GaInO3 (R32)
functional: revPBE
calculated smallest direct gap: 1.372 eV
experiment: GaInO3 (β-Ga2O3 type, C2/m): band gap = 3.3 eV (approximate)

ordered Ga0.5Al0.5Sb (P-4m2)
functional: GW (G0W0 from PBE)
calculated smallest direct gap: 1.230 eV

La4O3S3 (P2/m), at 6 GPa
functional: PW91
calculated smallest direct gap: 1.243 eV

Y2Te2S, sheet
functional: PBE+rVV10L
calculated smallest direct gap: 1.350 eV

SnHfO4 (Pmma), -1.5% biaxial strain in the (100) plane
functional: r²SCAN+D3(BJ)-ATM
calculated smallest direct gap: 3.830 eV

potassium hydrogen fluoride (KHF2) (I4/mcm), +2.4% biaxial strain in the (110) plane
functional: PBE
calculated smallest direct gap: 7.509 eV

Cd3Se2Te (Cmc21)
functional: HSE06@PBE
calculated smallest direct gap: 1.456 eV

TiZrSn2O6 (P4/mmm), on the lattice of Pb2ZrTiO6
functional: LDA+U
calculated smallest direct gap: 1.552 eV

lanthanum(III) oxide (La2O3) (P6/mmm)
functional: PBEsol
calculated smallest direct gap: 1.938 eV
experiment: La2O3 (C-form, Ia-3): optical gap = 5.6 eV (film, onset of strong absorption, UV absorption edge)

WSnO5 (Pm), -3.6% uniaxial strain along [001]
functional: HSE06@PBE
calculated smallest direct gap: 2.996 eV

Al2GaP3 (P3m1), on the lattice of GaAl2As3
functional: GLLB-SC
calculated smallest direct gap: 2.294 eV

thortveitite-type magnesium diarsenate
functional: GW (G0W0 from PBEsol)
calculated smallest direct gap: 5.855 eV